DFT results

Ti4Pt4GeSi3 [R3m], neutral Si vacancy (site 3 of 3), 36-atom cell by r2SCANh (remark: doubtful: the moment doesn't fit the electron count, so bands are partly filled on this k-mesh) => theoretical maximum gap around the Fermi energy 0.287 eV, theoretical E$_{gap}$ (HOMO-LUMO) 0.000 eV, net magnetic moment of the simulation cell (spin only) 1 μB, maximum spin magnetic moment on a single atom 0.254 μB